DFT results

At the B3LYP-D4/C-PCM level, transition state 1 in the aqueous-phase Ge–O scission of the GeO2 model cluster GeCl3-OGeH3 by H3PO4 (3 further explicit waters, etchant at 1 mol/L, associative path; at this point: Ge-O forms) shows a Ge–O distance to the leaving group of 1.758 angstrom, an imaginary frequency (absolute value) of 86 1/cm, a Ge-O distance (forming bond) of 2.491 angstrom and an angle between the forming bond and the leaving-group bond of 81 deg.

According to B3LYP-D4/C-PCM, the second transition state in the aqueous cleavage of the Ge-O bond of Ge(OH)3-OSiH3 (a cluster model of SiGe's oxide) by HCl (3 further explicit waters, etchant at 1 mol/L, its parts already together, associative path; at this point: 2 H transfers) has a Ge–O distance to the leaving group of 1.966 angstrom and an imaginary frequency (absolute value) of 572 1/cm.

According to B3LYP-D4/C-PCM, the transition state of the first step in aqueous-phase Ge-O cleavage of the GeO2 model compound Ge(OH)3-OGe(OH)3 by F⁻ (3 further explicit waters, etchant at 1 mol/L, associative path; at this point: Ge-F forms) has a Ge–O distance to the leaving group of 1.784 angstrom, an imaginary frequency (absolute value) of 124 1/cm, a Ge-F distance (forming bond) of 2.431 angstrom and an angle between the forming bond and the leaving-group bond of 84 deg.

According to B3LYP-D4/C-PCM, the transition state in the aqueous cleavage of the Ge-O bond of Ge(GeH3)3-OH (a cluster model of germanium) by HF (3 further explicit waters, etchant at 1 mol/L, direct path with no adduct; at this point: Ge-F forms, Ge-O breaks and 4 H transfers) has a Ge–O distance to the leaving group of 1.980 angstrom, an imaginary frequency (absolute value) of 472 1/cm, a Ge-F distance (forming bond) of 2.277 angstrom and an angle between the forming bond and the leaving-group bond of 170 deg.

At the B3LYP-D4/C-PCM level, the intermediate in the aqueous cleavage of the Ge-O bond of Ge(OH)3-OGeH3 (a cluster model of GeO2) by OH⁻ (3 further explicit waters, etchant at 1 mol/L, associative path; at this point: adduct) shows a Ge–O distance to the leaving group of 1.881 angstrom.

At the B3LYP-D4/C-PCM level, the first intermediate in the aqueous cleavage of the Ge-O bond of Ge(OH)3-OSiH3 (a cluster model of SiGe's oxide) by H3PO4 (3 further explicit waters, etchant at 1 mol/L, associative path; at this point: adduct) shows a Ge–O distance to the leaving group of 1.835 angstrom.

At the B3LYP-D4/C-PCM level, the fourth transition state in the aqueous cleavage of the Ge-O bond of GeCl3-OGeH3 (a cluster model of GeO2) by H2O2 (keeping its O-O bond) (3 further explicit waters, etchant at 1 mol/L, associative path; at this point: Ge-O forms) shows a Ge–O distance to the leaving group of 1.953 angstrom, an imaginary frequency (absolute value) of 47 1/cm, a Ge-O distance (forming bond) of 3.010 angstrom and an angle between the forming bond and the leaving-group bond of 78 deg.

At the B3LYP-D4/C-PCM level, the fourth transition state in the aqueous cleavage of the Ge-O bond of Ge(OH)F2-OGe(OH)3 (a cluster model of GeO2) by HCl (3 further explicit waters, etchant at 1 mol/L, its parts already together, associative path; at this point: Ge-O breaks) shows a Ge–O distance to the leaving group of 3.243 angstrom and an imaginary frequency (absolute value) of 39 1/cm.

According to ωB97X-D3(BJ), gaseous Ge(OMe)3 (name: trimethoxogermanium) has a distance from the germanium centre to a ligand oxygen atom of 1.779 angstrom and a θ_O-Ge-O of 106 deg.

At the B3LYP-D4/C-PCM level, the fourth transition state in the aqueous cleavage of the Ge-O bond of GeCl3-OGeH3 (a cluster model of GeO2) by acid hydrolysis with H3O⁺ (3 further explicit waters, etchant at 1 mol/L, associative path; at this point: Ge-O breaks) shows a Ge–O distance to the leaving group of 2.534 angstrom and an imaginary frequency (absolute value) of 95 1/cm.

At the B3LYP-D4/C-PCM level, the third transition state in the aqueous cleavage of the Ge-O bond of Ge(OH)3-OSiH3 (a cluster model of SiGe's oxide) by HCl (3 further explicit waters, etchant at 1 mol/L, its parts already together, associative path; at this point: Ge-O breaks) shows a Ge–O distance to the leaving group of 2.389 angstrom and an imaginary frequency (absolute value) of 91 1/cm.

According to B3LYP-D4/C-PCM, the second transition state in the aqueous cleavage of the Ge-O bond of Ge(OH)3-OGe(OH)3 (a cluster model of GeO2) by HF (3 further explicit waters, etchant at 1 mol/L, associative path; at this point: H transfer) has a Ge–O distance to the leaving group of 1.953 angstrom and an imaginary frequency (absolute value) of 556 1/cm.

According to ωB97X-D3(BJ), gaseous Ge(O)Me⁻ (singlet, anion of: methyloxogermanium) has a r(Ge-O) of 1.688 angstrom, a r(Ge-C) of 2.069 angstrom and a C-Ge-O bond angle of 104 deg.

At the B3LYP-D4/C-PCM level, the second intermediate in the aqueous cleavage of the Ge-O bond of Ge(OH)3-OGe(OH)3 (a cluster model of GeO2) by acid hydrolysis with H3O⁺ (3 further explicit waters, etchant at 1 mol/L, associative path; at this point: adduct) shows a Ge–O distance to the leaving group of 1.948 angstrom.

According to B3LYP-D4/C-PCM, the fourth intermediate in the aqueous cleavage of the Ge-O bond of Ge(OH)F2-OGe(OH)3 (a cluster model of GeO2) by OH⁻ (3 further explicit waters, etchant at 1 mol/L, associative path; at this point: adduct) has a Ge–O distance to the leaving group of 1.855 angstrom.

At the ωB97X-D3(BJ) level, the gas-phase proton-transfer reaction GeCl4 + HCOOH → GeCl3OCHO + HCl shows a length of the newly formed Ge–O bond in the first product of 1.80 angstrom, a BO_Mayer(Ge–O) of the new bond in product 1 of 1.01, a q_Ge (Hirshfeld, product 1) of 0.49 e, a new H–Cl bond length in the second product of 1.28 angstrom and a Mayer bond order of the second product's new hydrogen–chlorine bond of 0.99.